formula & space group & system & functional & remark & result \\
\hline
monoclinic aluminum niobate & - & Hf$_{Al}$ defect, dopant: Hf, 25% & PBEsol+SOC & doubtful: the moment doesn't fit the electron count, so bands are partly filled on this k-mesh & total spin magnetic moment of the cell 0.749 μB; largest atomic spin magnetic moment 0.412 μB; highest atom-resolved orbital moment m$_{L}$ in absolute value 0.033 μB \\
ordered Mg$_{0.25}$Cd$_{0.5}$Zn$_{0.25}$O & P3m1 & neutral V$_{Cd}$ defect (site 3 of 4), 48 atoms/cell & r2SCAN+D3(BJ) & doubtful: the moment doesn't fit the electron count, so bands are partly filled on this k-mesh & total spin magnetic moment of the cell 1.578 μB; largest atomic spin magnetic moment 0.400 μB \\
Cs$_{4}$RbCuSb$_{2}$ & R-3m & neutral Cu$_{Sb}$ defect, 32 atoms/cell & DFT-PBEsol & doubtful: the moment doesn't fit the electron count, so bands are partly filled on this k-mesh & total spin magnetic moment of the cell 1.757 μB; largest atomic spin magnetic moment 0.056 μB \\
CrSbSe & P213 & neutral Sb-on-Se antisite, 24-atom cell & DFT (LDA) & doubtful: the moment doesn't fit the electron count, so bands are partly filled on this k-mesh & total spin magnetic moment of the cell 24.11 μB; largest atomic spin magnetic moment 3.432 μB \\
cesium tetrafluoroaluminate & P-62m & Si$_{Al}$ defect, on 1 of 6 sublattice sites & r2SCAN+D3(BJ) & doubtful & total spin magnetic moment of the cell 0.333 μB; largest atomic spin magnetic moment 0.007 μB \\
ZrSiO4 & I41/amd & Rh substituting for Zr, 1 in 6 & DFT (LDA) & doubtful: the moment doesn't fit the electron count, so bands are partly filled on this k-mesh & total spin magnetic moment of the cell 3.224 μB; largest atomic spin magnetic moment 1.938 μB \\
MgTiSiO5 & P1 & Bi substituting for Mg (site 2 of 2), 1 in 4 & DFT-r2SCAN & - & total spin magnetic moment of the cell 1 μB; largest atomic spin magnetic moment 0.387 μB \\
K3F2Br & Immm & Te substituting for Br, 1 in 5 & r2SCAN+D4 & - & total spin magnetic moment of the cell 1 μB; largest atomic spin magnetic moment 0.746 μB \\
silica & Ibam & Cd$_{Si}$ defect (site 2 of 2), dopant: Cd, 16.7% & DFT-PBEsol & - & total spin magnetic moment of the cell 2 μB; largest atomic spin magnetic moment 0.328 μB \\
wolframite indium tantalate & P2/c & Ni$_{Ta}$ defect, on 1 of 4 sublattice sites & DFT-r2SCAN & - & total spin magnetic moment of the cell 1 μB; largest atomic spin magnetic moment 0.368 μB \\
NaInSe$_{2}$ & R-3m & Pb$_{In}$ defect, on 1 of 7 sublattice sites & DFT-PBEsol & doubtful: the moment doesn't fit the electron count, so bands are partly filled on this k-mesh & total spin magnetic moment of the cell 0.512 μB; largest atomic spin magnetic moment 0.070 μB \\
Sr$_{2}$TlInI$_{6}$ & R3 & neutral I$_{i}$ defect, 30 atoms/cell & DFT (LDA) & - & total spin magnetic moment of the cell 0.989 μB; largest atomic spin magnetic moment 0.304 μB \\
GeCu$_{2}$O$_{4}$ & C2/c & S$_{O}$ defect, on 1 of 16 sublattice sites & DFT (LDA) & - & total spin magnetic moment of the cell 0.000 μB; largest atomic spin magnetic moment 0.000 μB \\
Zn3Si3WO12 & R3 & B substituting for Si, 1 in 6 & DFT-PBEsol & - & total spin magnetic moment of the cell 1 μB; largest atomic spin magnetic moment 0.453 μB \\
potassium tetrachloroaurate & P2$_{1}$/c & neutral V$_{Au}$ defect (site 2 of 2), 24 atoms/cell & r2SCAN+D3(BJ) & - & total spin magnetic moment of the cell 1 μB; largest atomic spin magnetic moment 0.394 μB \\
kesterite Cu2ZnSnSe4 & I-4 & Cr substituting for Sn, 20% Cr & HLE16 & - & total spin magnetic moment of the cell 1.998 μB; largest atomic spin magnetic moment 3.725 μB \\